Calculated properties

## BaBiO6SbSr (No. 2)
r²SCAN results
Ba 5p orbital occupancy per atom: 5.9
occupied Ba 5p band center relative to the valence band maximum: -11.47 eV
Bi 6s orbital occupancy per atom: 1.8
occupied Bi 6s band center relative to the valence band maximum: -8.29 eV
Bi 6p orbital occupancy per atom: 1.3
occupied Bi 6p band center relative to the valence band maximum: -4.56 eV